Computed values

r2SCAN+rVV10 run on α-cristobalite SiO₂(101) surface with 4.9 single silanol groups/nm², reaction Ga-O-H* + TiCl4 → Ga-O-TiCl3* + HCl (next cycle's ligand exchange; following O-H* + GaMe3 → O-GaMe2* + CH4 and then O-GaMe2* + H2O → O-GaMe(OH)* + CH4 and then O-GaMe(OH)* + H2O → O-Ga(OH)2* + CH4; the grafted Ga is bonded to one O and one OH of the surface), periodic cell with a 1.63 nm² cross section (remark: the starting surface has a lower form) finished: final-state Ti–O bond length (new bond) = 1.72 Å